crystal; symmetry; system; functional; remark; formation energy [eV]
Ti6InBi; #38; neutral missing titanium atom (site 4 of 4), 32-atom cell, from the pure elements; HSE06; doubtful: it includes the strain energy of another functional's geometry; 1.3
La2GeS5; #55; neutral sulfur interstitial, 32-atom cell, from the pure elements; HSE06; doubtful: it includes the strain energy of another functional's geometry; 1.2
K3H2F; #139; neutral missing potassium atom (next to 4 F and 2 H), 30-atom cell, from the pure elements; MACE-MPA-0 (machine-learned potential); -; 1.2
PtPd3In4; #146; neutral palladium on the indium site (next to 6 In, 6 Pd and 1 Pt), 32-atom cell, from the pure elements; HSE06; doubtful: it includes the strain energy of another functional's geometry; 1.3
PdCuTe4; #10; neutral hydrogen interstitial, 24-atom cell, from the pure elements; MACE-MPA-0 (machine-learned potential); -; 0.5
CdZn6O7; Imm2; neutral O vacancy (site 2 of 4), 28-atom cell, from the pure elements; r²SCAN; -; 4.2
Y2Sc3GaN6; #12; neutral oxygen interstitial, 36-atom cell, from the pure elements; PBEsol; doubtful: it relaxed to a cell whose proportions differ from the given one's by over 8%; -0.6
CoCN2; #194; neutral missing carbon atom, 32-atom cell, from the pure elements; r²SCAN+rVV10; doubtful: it includes the strain energy of another functional's geometry; 1.3